With r2SCAN ΔSCF, we obtain for Vac_{P}–Vac_{Ga} in gallium phosphide (charge 0, atom: P with 4 Ga at 2.31 to 2.41 Å, 3.9 Å from the defect) (remark: such values missed their lab check, which had only other elements; one k-point can split like atoms by about 0.3 eV) a P 2p XPS chemical shift relative to the defect-free host of 0.37 eV, an initial-state component of the phosphorus 2p XPS chemical shift, referenced to the defect-free host of 0.40 eV and a core-hole screening component of the phosphorus 2p XPS chemical shift vs. the defect-free crystal of -0.03 eV.

Calculations on Si_{In}–Be_{In} in indium phosphide (charge 0, atom: P with 1 Si at 2.31 Å, 1 Be at 2.37 Å and 2 In at 2.62 Å, 2.3 Å from the defect) with HSE06 ΔSCF on r2SCAN geometries (remark: such values missed their lab check, which had only other elements; one k-point can split like atoms by about 0.3 eV) yield a P 2p XPS chemical shift relative to the defect-free host of 0.34 eV.

Calculations on an added P atom (bonded to 2 O at 1.54 to 1.70 Å and 1 P at 2.36 Å; 0.4 Å into the InP from the interface) at P on In's site (charge 0; 0.4 Å into the InP from the interface) in a stack of In-terminated InP(001)/Al2O3 heterostructure with HSE06 ΔSCF (remark: atoms' shifts narrowly missed their lab check; one small model of the interface; this charge may be bound only by the small cell) yield a ΔBE(P 2p) vs. the interior average of defect-free InP of 2.66 eV.

Calculations on P_{Si}–F_{O} in zircon (ZrSiO4) (charge 0, atom: P with 3 O at 1.57 to 1.59 Å and 1 Si at 2.34 Å, part of the defect) with r2SCAN ΔSCF (remark: such values missed their lab check, which had only other elements) yield a ΔEB(P 2p) relative to P_Si (q = +1) of -2.42 eV, an initial-state contribution to the P 2p core-level shift relative to substitutional P on the Si site in charge state +1 of -2.08 eV and a final-state contribution to the P 2p core-level shift relative to P on the Si site in charge state +1 of -0.34 eV.